Zr4GeSb7 [#6], neutral vacancy on the Sb sublattice (site 7 of 7), 24-atom supercell
functional: LDA
density of states within about 0.4 eV of the Fermi level: 0.393 states/eV per atom

ZnSnSb2 [I-42d], (110) surface, 4.4 Å film
functional: r²SCAN
electron affinity: 4.31 eV

CoMnTaSc [#99]
functional: SevenNet-0 (machine-learned potential)
elastic constant C44: 19.27 GPa
Poisson's ratio (Hill average): 0.425
longitudinal speed of sound in a polycrystal: 4.748 km/s
transverse speed of sound in a polycrystal: 1.718 km/s
elastic Debye temperature: 238.8 K

ordered CdS0.5Te0.5 [#156], neutral H at an interstitial site, 36-atom supercell
functional: LDA
largest shift of a host atom: 0.977 Å